First-principles data

Calculations on one triplet O2 molecule in CaMgSi2O6 (amorphous) (at one cell's bottleneck, in a ring of 2 Ca, 1 Mg, 3 Si and 6 O atoms, centred 1.74 Å from the nearest atom of the undisturbed glass, closest contact O to O 2.30 Å) with r2SCAN+rVV10 (remark: not checked against measurements; a learned potential made the glass; bonds of the glass change; the search can miss sites where the gas takes an electron or reacts; a lower path may be missing) yield a barrier to permeation (highest point of the easiest path through the glass, relative to the free gas) of 2.76 eV, a barrier to diffusion (highest point of the easiest path through the glass, relative to the lowest site) of 2.43 eV and a zero-point correction to the barrier to permeation of 0.05 eV.
Calculations on an MFM capacitor at 0 V (ferroelectric: Pca21 Hf0.5Zr0.5O2 (111), both electrodes: Pt (111)) (6 cation planes thick, ordered alloy, fcc Pt strained to fit the film, abrupt single-domain model, polarization counted from cubic fluorite, with Si in place of all the outermost cations at its top interface, polarized toward the top interface) with PBEsol on r2SCAN+rVV10 geometries (remark: not checked against measurements; an electrode reconstructed; rough, as the potential in the film isn't linear; an electrode reconstructed in the reference capacitor) yield a shift of the top interface's electron barrier from the stoichiometric interface's of -0.56 eV.